## rhombohedral Cs$_{2}$KWO$_{3}$F$_{3}$ (R3m)
DFT-r2SCAN results
formation enthalpy: -2.79 eV per atom

## TbFe2B2 (I4/mmm)
DFT-r2SCAN results
formation enthalpy: -0.35 eV per atom

## Ti3Cu (P4/mmm)
DFT-r2SCAN results
formation enthalpy: 0.01 eV per atom

## HgZn2 (P6/mmm)
r²SCAN+rVV10 results
formation enthalpy: 0.18 eV per atom

## tetragonal KRuHgAs (P4/nmm)
DFT-r2SCAN results
formation enthalpy: -0.40 eV per atom

## MgSe2O5 (Pbcn)
DFT-HSE06 results
formation enthalpy: -1.31 eV per atom

## CsLa5Te8 (C2/m)
r²SCAN+rVV10 results
formation enthalpy: -1.76 eV per atom

## As2 K1 Sn1 Zn4 (R-3m, no. 166)
DFT-PBEsol results
formation enthalpy: -0.17 eV per atom

## monoclinic KNa(IO$_{3}$)$_{2}$ (Pc)
DFT-r2SCAN results
formation enthalpy: -0.95 eV per atom

## orthorhombic Lu$_{2}$Ir$_{2}$Al (Immm)
DFT-PBEsol results
formation enthalpy: -0.93 eV per atom

## monoclinic FePSe (P2$_{1}$/c)
DFT-r2SCAN results
formation enthalpy: -0.39 eV per atom

## hexagonal CaMg$_{5}$B$_{4}$ (P$\bar{6}$m2)
DFT-r2SCAN results
formation enthalpy: -0.12 eV per atom

## tetragonal SrRhGe (P4/nmm)
r²SCAN+rVV10 results
formation enthalpy: -0.75 eV per atom

## orthorhombic Ca$_{3}$SiH$_{2}$ (Cmcm)
DFT-HSE06 results
formation enthalpy: -0.52 eV per atom

## trigonal Lu$_{3}$Al$_{5}$C$_{6}$ (P31m)
r²SCAN+rVV10 results
formation enthalpy: -0.46 eV per atom

## Li2InSn (F-43m)
DFT-PBE results
formation enthalpy: -0.20 eV per atom